Calculated properties

According to HSE06@PBE, CdPtH6 (R-3) (at 1.5 GPa) has a calculated band gap of 1.8 eV. At the r²SCAN+rVV10 level, In2GaAl3P6 (Cm) shows a calculated band gap of 1.6 eV. At the r2SCAN level, SnSi3C2Ge2 (Cm) shows a calculated band gap of 0.0 eV. According to PBE, In2GaP3 (Imm2) has a calculated band gap of 0.7 eV.